{"formula": "gaseous MgCl(NHMe)⁺", "case": "doublet, cation of: chloro(methylamido)magnesium", "xc": "ωB97X-D3(BJ)", "distance between the magnesium and chlorine atoms [Å]": 2.125, "distance between the magnesium and nitrogen atoms [Å]": 2.058, "∠Cl–Mg–N [°]": 174}
{"formula": "gaseous MgCl(OSiMe3)", "xc": "PBE0-D3(BJ)", "d(Mg-Cl), centre to ligand [Å]": 2.174, "d(Mg-O), centre to ligand [Å]": 1.775, "intrinsic atomic orbital (IAO) charge of the central Mg atom [e]": 1.67, "QTAIM charge on the central Mg [e]": 1.73}